Calculated properties

When triclinic CsNaLi6Si8O20 (P-1) is calculated with r2SCAN+rVV10, the calculated E_gap is 4.72 eV. We ran r²SCAN on a neutral O vacancy in Ta2Te2O11 (P-1) (O-rich) and found that its formation energy E_f is 1.69 eV. When ZnGaSbTe (R3m) is calculated with r2SCAN+rVV10, the magnetic moment is 0.00 μB per atom. We ran r2SCAN+rVV10 on cubic AcSCl (F-43m) and found that its cell volume per atom is 28.9 A^3/atom.